According to DFT (PBEsol), the neutral Zr$_{Al}$ defect in Al1 Ru1 Zr1 (P31m) (supercell size: 27 atoms, reference: pure elements) has a formation enthalpy of 1.01 eV.

At the OFR2 level, PtPd3Se8 (C2/m) shows a N(E) within ~0.4 eV of E$_{F}$ of 0.364 states/eV per atom.